r2SCAN+rVV10 predicts that the reaction O-H* + RuO4 → O-RuO3(OH)* at a full inhibitor layer of octylphosphonic acid (bound by OctPO3H2 + OH* → PC8H18O3* + H2O; 4.1 per nm²), less one molecule per cell, on amorphous SiO₂ surface with an OH density of 4.1 nm⁻² (1.45 nm² surface unit cell) (remark: an unconfirmed saddle; one patch of a glass that a learned potential made; the reference layer relaxed to a lower form; the slab has a lower form) has a shorter reacting H–O bond distance at the saddle point of 1.09 Å, a reacting H-O distance at the transition state (longer of two) of 1.37 Å and a TS bond length of the reacting Ru–O pair of 2.24 Å.